Relaxed structures from a DFT study of an Al vacancy near the interface of pseudomorphic Al0.25Ga0.75N on GaN(0001)

They can include metastable forms and reference structures, such as a clean host or a free molecule. Learned potentials proposed many of the starting structures, and made any amorphous part.

A periodic cell (Al39Ga280N320, net moment 3 μB), relaxed in HSE06:
639
Lattice="12.7344 11.0283 0 -12.7344 11.0283 0 0 0 25.7721" pbc="T T T"
N -0.001 1.841 0.713
N -4.779 4.594 0.713
N -1.591 4.594 0.713
N 1.589 4.594 0.714
N 4.776 4.593 0.713
N -6.368 7.352 0.669
N -3.185 7.354 0.714
N -0.002 7.353 0.67
N 3.181 7.355 0.714
N 6.366 7.352 0.656
N -11.141 10.108 0.714
N -7.962 10.108 0.714
N -4.775 10.108 0.714
N -1.595 10.108 0.714
N 1.591 10.109 0.715
N 4.771 10.11 0.713
N 7.961 10.11 0.713
N 11.141 10.109 0.715
N -9.552 12.866 0.67
N -6.368 12.867 0.715
N -3.185 12.866 0.67
N -0.002 12.869 0.713
N 3.182 12.867 0.669
N 6.366 12.869 0.713
N 9.55 12.867 0.669
N -4.778 15.621 0.713
N -1.591 15.622 0.714
N 1.589 15.623 0.713
N 4.776 15.623 0.713
N -3.184 18.383 0.714
N -0.001 18.381 0.67
N 3.183 18.383 0.714
Ga -3.185 3.671 1.337
Ga 3.182 3.67 1.337
Ga -4.782 6.436 1.337
Ga -1.589 6.436 1.337
Ga 1.585 6.436 1.337
Ga 4.781 6.437 1.331
Ga -6.368 9.184 1.337
Ga -0.002 9.185 1.337
Ga 3.182 9.191 1.349
Ga 6.366 9.183 1.331
Ga 9.55 9.191 1.349
Ga -11.139 11.95 1.337
Ga -7.965 11.949 1.337
Ga -4.772 11.949 1.337
Ga -1.598 11.95 1.337
Ga 1.595 11.951 1.337
Ga 4.769 11.951 1.337
Ga 7.963 11.951 1.337
Ga 11.137 11.951 1.337
Ga -6.368 14.704 1.349
Ga -3.185 14.699 1.337
Ga 3.182 14.699 1.337
Ga 6.366 14.705 1.35
Ga -4.783 17.465 1.331
Ga -1.588 17.464 1.337
Ga 1.586 17.464 1.337
Ga 4.779 17.464 1.337
Ga -0.001 20.213 1.337
Ga -0.001 3.676 1.35
Ga -9.552 9.19 1.35
Ga -3.185 9.19 1.35
Ga -0.001 14.705 1.35
N -3.185 3.674 3.294
N -0.001 3.676 3.302
N 3.182 3.674 3.294
N -4.779 6.434 3.294
N -1.591 6.434 3.294
N 1.589 6.434 3.294
N 4.777 6.435 3.29
N -9.552 9.19 3.302
N -6.368 9.188 3.294
N -3.185 9.19 3.302
N -0.001 9.188 3.294
N 3.182 9.191 3.301
N 6.366 9.188 3.29
N 9.55 9.191 3.301
N -11.142 11.948 3.294
N -7.962 11.948 3.294
N -4.775 11.948 3.294
N -1.595 11.948 3.294
N 1.592 11.949 3.294
N 4.772 11.949 3.294
N 7.96 11.949 3.294
N 11.14 11.949 3.294
N -6.368 14.704 3.301
N -3.185 14.702 3.294
N -0.001 14.704 3.302
N 3.182 14.703 3.294
N 6.366 14.705 3.302
N -4.779 17.463 3.29
N -1.591 17.463 3.294
N 1.589 17.463 3.294
N 4.776 17.463 3.294
N -0.001 20.216 3.294
Ga -0.001 1.837 3.931
Ga -4.776 4.596 3.931
Ga -1.594 4.596 3.931
Ga 1.591 4.596 3.931
Ga 4.773 4.596 3.929
Ga -6.368 7.352 3.934
Ga -3.185 7.351 3.931
Ga -0.001 7.352 3.934
Ga 3.183 7.351 3.929
Ga 6.366 7.352 3.931
Ga -11.145 10.11 3.931
Ga -7.959 10.11 3.931
Ga -4.778 10.11 3.931
Ga -1.592 10.11 3.931
Ga 1.59 10.11 3.93
Ga 4.776 10.11 3.929
Ga 7.956 10.11 3.929
Ga 11.142 10.11 3.93
Ga -9.552 12.866 3.934
Ga -6.368 12.865 3.93
Ga -3.185 12.866 3.934
Ga -0.001 12.865 3.931
Ga 3.182 12.867 3.934
Ga 6.366 12.866 3.93
Ga 9.55 12.867 3.934
Ga -4.776 15.625 3.929
Ga -1.594 15.624 3.931
Ga 1.592 15.624 3.931
Ga 4.773 15.624 3.931
Ga -3.185 18.379 3.929
Ga -0.001 18.38 3.934
Ga 3.182 18.379 3.931
N -0.001 1.838 5.887
N -4.776 4.596 5.887
N -1.593 4.595 5.887
N 1.591 4.595 5.887
N 4.774 4.596 5.886
N -6.368 7.352 5.889
N -3.185 7.352 5.887
N -0.001 7.352 5.889
N 3.183 7.352 5.886
N 6.366 7.352 5.887
N -11.144 10.11 5.887
N -7.96 10.109 5.887
N -4.777 10.109 5.887
N -1.593 10.11 5.887
N 1.59 10.11 5.887
N 4.775 10.11 5.886
N 7.957 10.11 5.886
N 11.142 10.11 5.887
N -9.552 12.866 5.889
N -6.368 12.866 5.887
N -3.185 12.866 5.889
N -0.001 12.866 5.887
N 3.182 12.867 5.889
N 6.366 12.866 5.887
N 9.55 12.867 5.889
N -4.776 15.624 5.886
N -1.593 15.624 5.887
N 1.591 15.624 5.887
N 4.774 15.624 5.887
N -3.185 18.38 5.886
N -0.001 18.38 5.889
N 3.182 18.38 5.887
Ga -3.185 3.677 6.523
Ga -0.001 3.676 6.523
Ga 3.183 3.677 6.522
Ga -4.776 6.433 6.524
Ga -1.593 6.433 6.523
Ga 1.591 6.433 6.522
Ga 4.774 6.433 6.522
Ga -9.552 9.19 6.523
Ga -6.368 9.191 6.524
Ga -3.185 9.19 6.523
Ga -0.001 9.191 6.523
Ga 3.183 9.19 6.522
Ga 6.366 9.191 6.522
Ga 9.549 9.19 6.522
Ga -11.144 11.947 6.523
Ga -7.96 11.947 6.523
Ga -4.777 11.947 6.523
Ga -1.593 11.947 6.523
Ga 1.59 11.947 6.523
Ga 4.775 11.947 6.522
Ga 7.957 11.947 6.522
Ga 11.142 11.947 6.523
Ga -6.368 14.705 6.522
Ga -3.185 14.705 6.522
Ga -0.001 14.704 6.523
Ga 3.182 14.705 6.523
Ga 6.366 14.705 6.523
Ga -4.776 17.461 6.522
Ga -1.593 17.461 6.522
Ga 1.591 17.461 6.523
Ga 4.774 17.461 6.524
Ga -0.001 20.219 6.523
N -3.185 3.677 8.479
N -0.001 3.676 8.481
N 3.182 3.676 8.478
N -4.776 6.433 8.479
N -1.593 6.433 8.479
N 1.591 6.433 8.478
N 4.774 6.433 8.477
N -9.552 9.19 8.481
N -6.368 9.19 8.479
N -3.185 9.19 8.481
N -0.002 9.191 8.478
N 3.182 9.191 8.48
N 6.366 9.191 8.477
N 9.55 9.191 8.48
N -11.144 11.947 8.479
N -7.96 11.947 8.478
N -4.777 11.947 8.478
N -1.593 11.947 8.479
N 1.59 11.948 8.478
N 4.774 11.948 8.478
N 7.958 11.948 8.478
N 11.142 11.948 8.478
N -6.368 14.704 8.48
N -3.185 14.705 8.478
N -0.001 14.704 8.481
N 3.182 14.705 8.479
N 6.366 14.705 8.481
N -4.776 17.461 8.477
N -1.593 17.461 8.478
N 1.591 17.461 8.479
N 4.774 17.461 8.479
N -0.001 20.219 8.478
Ga -0.001 1.837 9.116
Ga -4.776 4.596 9.116
Ga -1.594 4.596 9.116
Ga 1.592 4.596 9.115
Ga 4.773 4.596 9.114
Ga -6.368 7.352 9.114
Ga -3.185 7.351 9.116
Ga -0.001 7.352 9.113
Ga 3.182 7.351 9.114
Ga 6.366 7.352 9.112
Ga -11.145 10.11 9.116
Ga -7.959 10.11 9.116
Ga -4.778 10.11 9.116
Ga -1.592 10.11 9.116
Ga 1.589 10.11 9.114
Ga 4.775 10.11 9.114
Ga 7.957 10.11 9.114
Ga 11.143 10.11 9.114
Ga -9.552 12.866 9.113
Ga -6.368 12.864 9.114
Ga -3.185 12.866 9.113
Ga -0.001 12.865 9.116
Ga 3.182 12.867 9.113
Ga 6.366 12.865 9.115
Ga 9.55 12.867 9.113
Ga -4.775 15.624 9.114
Ga -1.594 15.624 9.115
Ga 1.592 15.624 9.116
Ga 4.773 15.624 9.116
Ga -3.185 18.379 9.114
Ga -0.001 18.381 9.113
Ga 3.182 18.379 9.116
N -0.001 1.836 11.073
N -4.774 4.596 11.073
N -1.595 4.597 11.073
N 1.593 4.596 11.071
N 4.771 4.596 11.071
N -3.185 7.349 11.073
N 3.182 7.349 11.071
N -6.368 7.352 11.068
N -0.002 7.352 11.067
N 6.366 7.352 11.066
N -11.146 10.111 11.072
N -7.958 10.11 11.073
N -4.779 10.11 11.073
N -1.591 10.111 11.072
N 1.587 10.111 11.071
N 4.777 10.111 11.071
N 7.955 10.111 11.071
N 11.145 10.111 11.071
N -9.552 12.866 11.067
N -6.368 12.862 11.071
N -3.185 12.866 11.067
N -0.002 12.864 11.073
N 3.182 12.867 11.067
N 6.366 12.864 11.071
N 9.55 12.867 11.067
N -4.774 15.625 11.071
N -1.595 15.625 11.071
N 1.593 15.625 11.073
N 4.772 15.625 11.073
N -3.184 18.378 11.071
N -0.001 18.381 11.067
N 3.183 18.378 11.073
Ga -3.185 3.674 11.711
Ga -0.001 3.676 11.699
Ga 3.182 3.673 11.709
Ga -4.779 6.434 11.711
Ga -1.591 6.434 11.711
Ga 1.588 6.434 11.709
Ga 4.776 6.434 11.708
Ga -9.552 9.19 11.699
Ga -6.368 9.188 11.711
Ga -3.185 9.19 11.699
Ga -0.002 9.188 11.71
Ga 3.181 9.191 11.695
Ga 6.366 9.189 11.708
Ga 9.551 9.191 11.695
Ga -11.142 11.948 11.71
Ga -7.962 11.948 11.71
Ga -4.775 11.948 11.71
Ga -1.595 11.948 11.71
Ga 1.592 11.949 11.71
Ga 4.772 11.95 11.709
Ga 7.96 11.95 11.709
Ga 11.14 11.949 11.71
Ga -6.368 14.703 11.695
Ga -3.184 14.702 11.709
Ga -0.002 14.705 11.7
Ga 3.182 14.702 11.711
Ga 6.366 14.704 11.7
Ga -4.778 17.462 11.708
Ga -1.59 17.462 11.709
Ga 1.589 17.463 11.711
Ga 4.776 17.462 11.711
Ga -0.001 20.216 11.71
N 0 3.677 13.648
N -9.552 9.19 13.647
N -3.185 9.19 13.647
N 3.18 9.192 13.642
N 9.552 9.192 13.642
N -6.368 14.701 13.642
N -0.002 14.705 13.648
N 6.366 14.704 13.648
N -3.184 3.642 13.671
N 3.181 3.64 13.669
N -4.807 6.45 13.671
N -1.563 6.451 13.671
N 1.559 6.45 13.669
N 4.804 6.45 13.67
N -6.368 9.155 13.671
N -0.002 9.156 13.671
N 6.366 9.157 13.67
N -11.114 11.964 13.671
N -7.99 11.964 13.671
N -4.746 11.964 13.671
N -1.623 11.964 13.671
N 1.62 11.966 13.671
N 4.744 11.967 13.669
N 7.988 11.967 13.669
N 11.112 11.966 13.671
N -3.184 14.669 13.669
N 3.182 14.67 13.671
N -4.806 17.479 13.67
N -1.562 17.478 13.669
N 1.561 17.479 13.671
N 4.804 17.478 13.671
N -0.001 20.184 13.671
Ga 0 1.841 14.288
Ga -4.778 4.594 14.288
Ga -1.591 4.595 14.288
Ga 1.59 4.595 14.289
Ga 4.776 4.59 14.282
Al -6.368 7.352 14.274
Ga -3.185 7.354 14.288
Al -0.002 7.352 14.274
Ga 3.179 7.356 14.282
Al 6.366 7.352 14.265
Ga -11.142 10.108 14.287
Ga -7.962 10.108 14.288
Ga -4.775 10.108 14.288
Ga -1.595 10.108 14.288
Ga 1.591 10.109 14.287
Ga 4.769 10.111 14.282
Ga 7.963 10.111 14.282
Ga 11.141 10.109 14.287
Al -9.552 12.866 14.274
Ga -6.368 12.867 14.287
Al -3.185 12.866 14.274
Ga -0.002 12.869 14.288
Al 3.182 12.867 14.274
Ga 6.366 12.868 14.289
Al 9.55 12.867 14.274
Ga -4.779 15.619 14.282
Ga -1.592 15.623 14.289
Ga 1.588 15.623 14.288
Ga 4.776 15.622 14.288
Ga -3.182 18.385 14.282
Al -0.001 18.381 14.274
Ga 3.183 18.382 14.288
N 0.001 1.875 16.245
N -4.807 4.577 16.245
N -1.561 4.578 16.245
N 1.563 4.579 16.246
N 4.808 4.572 16.235
N -6.368 7.351 16.169
N -3.185 7.386 16.244
N -0.002 7.353 16.169
N 3.179 7.393 16.235
N 6.366 7.353 16.17
N -11.112 10.091 16.244
N -7.99 10.09 16.244
N -4.747 10.09 16.244
N -1.625 10.091 16.244
N 1.618 10.094 16.244
N 4.738 10.092 16.235
N 7.994 10.092 16.235
N 11.114 10.094 16.244
N -9.551 12.865 16.169
N -6.368 12.898 16.244
N -3.186 12.865 16.169
N -0.003 12.903 16.245
N 3.181 12.867 16.169
N 6.366 12.899 16.246
N 9.551 12.867 16.169
N -4.81 15.601 16.235
N -1.566 15.608 16.246
N 1.559 15.606 16.245
N 4.804 15.605 16.245
N -3.182 18.421 16.235
N -0.001 18.381 16.169
N 3.183 18.415 16.244
Ga -3.184 3.668 16.848
Al 0.001 3.678 16.844
Ga 3.186 3.668 16.849
Ga -4.784 6.436 16.848
Ga -1.586 6.438 16.847
Ga 1.585 6.44 16.849
Ga 4.786 6.44 16.827
Al -9.551 9.189 16.844
Ga -6.368 9.18 16.848
Al -3.186 9.189 16.844
Ga -0.003 9.182 16.847
Al 3.18 9.192 16.841
Ga 6.366 9.177 16.827
Al 9.552 9.192 16.841
Ga -7.968 11.949 16.847
Ga -4.769 11.949 16.847
Ga 4.765 11.95 16.849
Ga 7.967 11.95 16.849
Ga -11.136 11.951 16.847
Ga -1.601 11.951 16.847
Ga 1.596 11.954 16.848
Ga 11.136 11.954 16.848
Al -6.368 14.702 16.841
Ga -3.188 14.696 16.849
Al -0.004 14.706 16.844
Ga 3.181 14.697 16.848
Al 6.366 14.703 16.845
Ga -4.788 17.468 16.828
Ga -1.588 17.468 16.849
Ga 1.583 17.466 16.847
Ga 4.782 17.465 16.848
Ga 0 20.21 16.847
N 0 3.677 18.737
N 4.594 6.329 18.738
N -9.551 9.188 18.737
N -3.186 9.188 18.737
N 3.17 9.198 18.737
N 9.562 9.198 18.737
N 6.366 9.399 18.738
N -6.368 14.69 18.737
N -0.002 14.706 18.737
N 6.366 14.706 18.737
N -4.598 17.358 18.738
N -3.181 3.646 18.805
N 3.174 3.619 18.806
N -4.811 6.451 18.805
N -1.567 6.453 18.805
N 1.538 6.454 18.806
N -6.368 9.15 18.805
N -0.006 9.154 18.806
N -11.113 11.96 18.805
N -7.993 11.959 18.806
N -4.743 11.959 18.806
N -1.624 11.96 18.805
N 1.619 11.971 18.806
N 4.73 11.985 18.806
N 8.002 11.985 18.806
N 11.113 11.971 18.806
N -3.176 14.648 18.806
N 3.179 14.674 18.805
N -1.54 17.482 18.806
N 1.564 17.482 18.805
N 4.808 17.479 18.805
N 0.003 20.182 18.806
Ga 0.003 1.848 19.41
Ga -4.783 4.592 19.409
Ga -1.584 4.595 19.41
Ga 1.586 4.592 19.408
Ga 4.786 4.551 19.428
Al -6.368 7.35 19.409
Ga -3.189 7.359 19.41
Al -0.013 7.354 19.41
Ga 3.15 7.385 19.429
Ga -11.134 10.103 19.41
Ga -7.966 10.101 19.41
Ga -4.771 10.1 19.41
Ga -1.603 10.103 19.41
Ga 1.585 10.113 19.411
Ga 4.73 10.123 19.428
Ga 8.002 10.123 19.428
Ga 11.146 10.113 19.411
Al -9.555 12.854 19.41
Ga -6.368 12.86 19.411
Al -3.182 12.854 19.41
Ga -0.005 12.877 19.41
Al 3.174 12.877 19.41
Ga 6.366 12.874 19.408
Al 9.558 12.877 19.41
Ga -4.788 15.579 19.428
Ga -1.588 15.621 19.408
Ga 1.582 15.623 19.41
Ga 4.781 15.62 19.409
Ga -3.153 18.413 19.428
Al 0.011 18.383 19.41
Ga 3.186 18.387 19.41
N -6.368 7.351 21.299
N -0.007 7.354 21.3
N -9.553 12.86 21.3
N -3.184 12.86 21.3
N 3.178 12.871 21.3
N 9.554 12.871 21.3
N 0.004 18.382 21.3
N 0.001 1.876 21.369
N -4.808 4.577 21.369
N -1.559 4.579 21.369
N 1.559 4.577 21.368
N 4.804 4.562 21.375
N -3.187 7.389 21.369
N 3.169 7.395 21.375
N -11.11 10.089 21.369
N -7.992 10.088 21.369
N -4.745 10.088 21.369
N -1.627 10.089 21.369
N 1.62 10.093 21.37
N 4.731 10.101 21.375
N 8.001 10.101 21.375
N 11.112 10.093 21.37
N -6.368 12.9 21.37
N -0.003 12.904 21.369
N 6.366 12.905 21.368
N -4.807 15.591 21.375
N -1.561 15.605 21.368
N 1.557 15.607 21.369
N 4.806 15.605 21.369
N -3.171 18.423 21.375
N 3.184 18.417 21.369
N 6.366 7.353 21.494
Ga -3.183 3.671 21.973
Al -0.001 3.677 21.973
Ga 3.176 3.659 21.975
Ga -4.785 6.437 21.973
Ga -1.589 6.438 21.974
Ga 1.573 6.436 21.975
Ga 4.756 6.423 21.958
Al -9.551 9.189 21.974
Ga -6.368 9.18 21.973
Al -3.186 9.189 21.974
Ga -0.003 9.182 21.974
Al 3.178 9.194 21.983
Ga 6.366 9.212 21.958
Al 9.554 9.194 21.983
Ga -11.137 11.949 21.974
Ga -7.968 11.948 21.974
Ga -4.769 11.948 21.974
Ga -1.6 11.949 21.974
Ga 1.596 11.954 21.974
Ga 4.763 11.962 21.975
Ga 7.969 11.962 21.975
Ga 11.136 11.954 21.974
Al -6.368 14.699 21.983
Ga -3.179 14.688 21.975
Al -0.001 14.705 21.973
Ga 3.181 14.699 21.973
Al 6.366 14.706 21.973
Ga -4.758 17.451 21.958
Ga -1.576 17.464 21.975
Ga 1.586 17.467 21.974
Ga 4.783 17.466 21.973
Ga 0.001 20.21 21.974
N -3.184 3.638 23.93
N 3.18 3.633 23.931
N -0.002 3.676 23.867
N 4.798 6.447 23.929
N -4.811 6.453 23.93
N -1.56 6.453 23.93
N 1.552 6.452 23.931
N -9.552 9.19 23.868
N -6.368 9.15 23.93
N -3.185 9.19 23.868
N -0.002 9.151 23.931
N 3.18 9.192 23.873
N 6.366 9.163 23.929
N 9.552 9.192 23.873
N -11.11 11.966 23.93
N -7.995 11.966 23.931
N -4.742 11.966 23.931
N -1.627 11.966 23.93
N 1.624 11.968 23.931
N 4.739 11.971 23.931
N 7.993 11.971 23.931
N 11.108 11.968 23.93
N -6.368 14.702 23.873
N -3.182 14.662 23.931
N -0.001 14.704 23.867
N 3.182 14.667 23.93
N 6.366 14.706 23.867
N -4.801 17.475 23.929
N -1.555 17.481 23.931
N 1.558 17.482 23.93
N 4.809 17.481 23.93
N 0 20.179 23.931
Ga -0.001 1.844 24.532
Ga -4.781 4.593 24.532
Ga -1.588 4.593 24.532
Ga 1.585 4.592 24.533
Ga 4.776 4.59 24.533
Al -6.368 7.352 24.541
Ga -3.186 7.357 24.532
Al -0.003 7.352 24.543
Ga 3.179 7.357 24.533
Al 6.366 7.352 24.518
Ga -11.139 10.106 24.533
Ga -7.964 10.106 24.533
Ga -4.772 10.106 24.533
Ga -1.598 10.106 24.533
Ga 1.593 10.108 24.534
Ga 4.769 10.11 24.533
Ga 7.963 10.11 24.533
Ga 11.139 10.108 24.534
Al -9.553 12.864 24.543
Ga -6.368 12.869 24.534
Al -3.184 12.864 24.543
Ga -0.002 12.872 24.532
Al 3.181 12.868 24.542
Ga 6.366 12.873 24.532
Al 9.551 12.868 24.542
Ga -4.779 15.618 24.533
Ga -1.588 15.62 24.533
Ga 1.586 15.622 24.532
Ga 4.779 15.621 24.532
Ga -3.182 18.385 24.533
Al 0.001 18.381 24.543
Ga 3.183 18.385 24.533
